Calculated properties

r2SCAN meta-GGA predicts that the (101) surface of Ca5MgZn2 (I4/mcm) (ending in half a plane of Ca over Ca and Zn) has a surface energy σ of 0.69 J/m². r2SCAN meta-GGA gives the (10-10) surface of hexagonal ZrO (P-62m) (ending in O over Zr) a surface energy σ of 2.09 J/m². r2SCAN meta-GGA predicts that the (100) face of Sc3Cu4Ge4 (Immm, #71) (Sc3Cu4Ge4 termination above Sc3Cu4Ge4) has a surface energy σ of 1.76 J/m². r2SCAN+rVV10 gives the (210) face of antiperovskite K3AuO (a half-occupied layer of KAu termination above K2O) a surface energy σ of 0.43 J/m². r2SCAN meta-GGA predicts that the (10-10) surface of La2O2(CN2) (P-3m1) (ending in half a plane of CN2 over LaO) has a surface energy σ of 0.90 J/m². r2SCAN+U gives the (010) face of LiMo3O4(PO4)3 (P-1, #2) (2 O (out of 3 O) termination above O, O (out of 3 O) and 2 P) a surface energy σ of 0.92 J/m². r2SCAN meta-GGA predicts that the (10-10) face of CaIn2P2 (P63/mmc, #194) (In (out of InP) termination above P (out of InP) and Ca) has a surface energy σ of 0.76 J/m². r2SCAN meta-GGA gives the (100) surface of BaSi2O4(OH)2·2H2O (P21/c) (ending in H (out of OH) over half a plane of O2H2, H, O (out of OH) and O) a surface energy σ of 0.36 J/m². r2SCAN meta-GGA gives the (01-18) face of Sc4Pd2AuZn (R-3m, #166) (Pd termination above Sc4AuZn) a surface energy σ of 1.28 J/m². r2SCAN meta-GGA predicts that the (103) face of Sr2PtGe (P21/m, #11) (Sr0.5Pt0.5Ge0.5 (out of Sr2PtGe) termination above Sr1.5Pt0.5Ge0.5 (out of Sr2PtGe) and Sr2PtGe) has a surface energy σ of 0.89 J/m². r2SCAN meta-GGA predicts that the (114) surface of D023 TiAl3 (I4/mmm) (ending in TiAl3 over TiAl3) has a surface energy σ of 1.46 J/m². r2SCAN+rVV10 gives the (010) surface of AgAlTeSe (Cc) (ending in AlSe over AgTe) a surface energy σ of 0.49 J/m². r2SCAN meta-GGA gives the (10-10) surface of TiNiGa (P-62m) (ending in half a plane of TiNiGa over Ga) a surface energy σ of 2.26 J/m². r2SCAN meta-GGA gives the (11-1) face of Rb8ZrMo6O24 (C2/m, #12) (a half-occupied layer of O termination above O) a surface energy σ of 0.21 J/m². r2SCAN+rVV10 predicts that the (-111) face of Sn2Se3S (P-1, #2) (2 Se termination above 2 Sn) has a surface energy σ of 0.36 J/m². r2SCAN meta-GGA gives the (101) face of BaMn2As2 (I4/mmm, #139) (a half-occupied layer of Ba termination above Mn) a surface energy σ of 0.88 J/m². r2SCAN+rVV10 gives the (100) face of ZnC4N2S4O8F12 (P21/c, #14) (F termination above F) a surface energy σ of 0.10 J/m². r2SCAN+rVV10 gives the (10-12) surface of cinnabar (HgS) (P3221) (ending in S over Hg) a surface energy σ of 0.40 J/m². r2SCAN+rVV10 predicts that the (110) surface of SnGeSe2 (Pmc21) (ending in Se over Se and SnGe) has a surface energy σ of 0.47 J/m². r2SCAN+rVV10 predicts that the (100) face of TaS3 (C2/m, #12) (2 S termination above 2 S and 2 S) has a surface energy σ of 0.17 J/m². r2SCAN+rVV10 gives the (11-20) face of wurtzite CdTe (P63mc, #186) (CdTe termination above CdTe) a surface energy σ of 0.34 J/m². r2SCAN meta-GGA predicts that the (001) face of ZrO2 (P42/nmc, #137) (O termination above Zr) has a surface energy σ of 1.40 J/m². Measurements on ZrO2 (tetragonal, P42/nmc) find a mean surface energy of 0.9 J/m² (powder, nanostructure, surface enthalpy, nanocrystalline, area from XRD crystallite size, oxide melt solution calorimetry). r2SCAN meta-GGA predicts that the (110) surface of Sc2Rh5AlB2 (P4/mbm) (ending in half a plane of Al over ScRh2) has a surface energy σ of 2.39 J/m². r2SCAN meta-GGA predicts that the (0001) face of Nb2RhAl3 (P63/mmc, #194) (a half-occupied layer of Al termination above Nb) has a surface energy σ of 2.50 J/m². r2SCAN+rVV10 predicts that the (210) surface of rock-salt SrSe (Fm-3m) (ending in half a plane of SrSe over SrSe) has a surface energy σ of 0.79 J/m². r2SCAN meta-GGA gives the (10-12) face of BaCaMgF6 (P-31c, #163) (F termination above 2 F) a surface energy σ of 0.49 J/m². r2SCAN meta-GGA gives the (100) surface of CrV2S4 (C2/m) (ending in half a plane of Cr over S) a surface energy σ of 1.04 J/m². r2SCAN meta-GGA predicts that the (10-11) face of NaInO2 (R-3m, #166) (a half-occupied layer of Na termination above O) has a surface energy σ of 1.20 J/m². r2SCAN meta-GGA predicts that the (110) face of Heusler Rh2MnAl (Rh2MnAl termination above Rh2MnAl) has a surface energy σ of 2.10 J/m². r2SCAN meta-GGA gives the (110) surface of FeCo3 (P4/mmm) (ending in FeCo3 over FeCo3) a surface energy σ of 2.59 J/m². r2SCAN+U gives the (11-1) face of α-NiMoO4 (C2/m, #12) (2 O termination above O) a surface energy σ of 0.88 J/m². r2SCAN meta-GGA gives the (101) face of tetragonal zircon BiVO4 (Bi termination above 2 O) a surface energy σ of 0.47 J/m².